DFT results

ordered WSe0.25Te1.75 (Cm), +0.8% uniaxial strain along [001] / r²SCAN+rVV10 / lowest zone-centre optic mode frequency (negative when imaginary) 21.32 cm⁻¹
cubic magnesium peroxide, -1.5% biaxial strain in the (001) plane / DFT-HSE06 / lowest zone-centre optic mode frequency (negative when imaginary) 223.7 cm⁻¹
VGaF6 (R-3), +2.25% biaxial strain in the (0001) plane, other dimensions held / DFT (LDA) (remark: doubtful: it relaxed to a cell whose proportions differ from the given one's by over 8%) / lowest zone-centre optic mode frequency (negative when imaginary) 154.5 cm⁻¹
ordered AuBr1.5Cl0.5 (Pm) / r²SCAN+D3(BJ) / lowest zone-centre optic mode frequency (negative when imaginary) 16.81 cm⁻¹